With optB88-vdW//rev-vdW-DF2, we obtain for Pd₂Si in #189 (remark: counts from a falsely ferromagnetic state of an element) an E_f of -0.60 eV atom⁻¹. In the lab, it shows a formation enthalpy of -0.8297 eV/atom.
Calculations on the reaction O-H* + Ru(EtCp)2 → O-Ru(EtCp)* + EtCpH (Ru(EtCp)2 = bis(ethylcyclopentadienyl)ruthenium) at a full inhibitor layer of pyridine (bound by pyridine + H* → C5H6N*; 1.4 per nm²) on amorphous TiO₂ with 4.1 OH per 100 Å² of surface (cell footprint 1.46 nm², gas pressure set to 10 Pa) with transition-state theory on rev-vdW-DF2//r2SCAN+rVV10 (remark: not checked against measurements; one patch of a glass that a learned potential made; the reference layer relaxed to a lower form; with estimated vibrations) yield a log10 of the net rate per site in s⁻¹ at 150 °C, for this reaction in the absence of competing ones of -19.9, a log10 of the net rate per site in s⁻¹ at 250 °C, for this reaction in the absence of competing ones of -16.4 and a log10 of the net rate per site in s⁻¹ at 350 °C, for this reaction in the absence of competing ones of -14.0.